{"formula": "Hf2CuGa2", "sg": "P4/mbm", "xc": "hybrid DFT (HSE06)", "remark": "doubtful", "electronic DOS in a window of about ±0.2 eV centered on the Fermi energy [states/eV per atom]": 0.258}
{"formula": "Y₂IrSi (yttrium iridium silicide)", "sg": "C2, #5", "xc": "DFT (PBEsol)", "electronic DOS in a window of about ±0.4 eV centered on the Fermi energy [states/eV per atom]": 0.718}